Simulation summary

ScZrP (P4/nmm, #129) / GGA-PBEsol / bulk modulus: 113 GPa
Sr$_{3}$PbTe$_{4}$ (Pmmm, #47) / r²SCAN (remark: without LO-TO splitting) / highest zone-center phonon: 134 cm⁻¹
Sr$_{2}$Ni$_{2}$Si$_{5}$Ge (Amm2, #38), at 4 GPa / r²SCAN+rVV10 / volume: 16.5 Å³ per atom
Cd$_{4}$SSe$_{2}$Te (P$\bar{4}$m2, #115), at 4 GPa / r²SCAN / volume: 27.5 Å³ per atom
Sr$_{3}$Sc$_{2}$O$_{7}$ (I4/mmm, #139), on the lattice of Ba3Sc2O7 / r²SCAN / density of states within about 0.4 eV of the Fermi level: 0.977 states/eV per atom
Ta$_{5}$Nb$_{3}$Au$_{2}$ (Amm2, #38) / GGA-PBEsol / longitudinal speed of sound in a polycrystal: 4.208 km/s / transverse speed of sound in a polycrystal: 1.845 km/s / elastic Debye temperature: 239.3 K
CdPbF6 (R-3) / DFT-LDA / lowest optical phonon at the zone centre (negative if imaginary): 57.11 cm⁻¹
CdSbP (C2, #5) / HSE / lowest optical phonon at the zone centre (negative if imaginary): 50.65 cm⁻¹
Ba1 O4 Pt1 Rb2 (I4̄m2) / r²SCAN / density of states within about 0.2 eV of the Fermi level: 1.366 states/eV per atom
MgZnSe2 (I-42d) / DD-RSH-CAM / theoretical band gap: 3.66 eV
Sc$_{2}$HfP$_{2}$ (Immm, #71) / AM05 / density of states within about 0.2 eV of the Fermi level: 0.590 states/eV per atom
TaNbAsP (Pmm2, #25) / HSE / formation energy: -0.97 eV per atom
Ba2CaSnSeS3 (Pm) / PET-MAD-S 1.6 (machine-learned potential) / formation energy: -1.89 eV per atom
ZrCo$_{2}$In (Immm, #71) / r²SCAN / theoretical band gap: 0.00 eV
Ti$_{2}$AlN MAX phase, -0.5% biaxial strain in the (0001) plane / r²SCAN+D3(BJ) / theoretical band gap: 0.00 eV; vs lab value: unstrained Ti2AlN (MAX phase, P63/mmc): band gap = 0 eV (a metal, no gap)
Cs$_{2}$TaOBr$_{3}$Cl$_{2}$ (Fmm2, #42) / DFT-LDA / hole mass (harmonic mean over directions): 0.840 m_e / energy of mixing from Cs2TaOCl5 and Cs2TaOBr5 in the I4mm structure: 1.612 meV/atom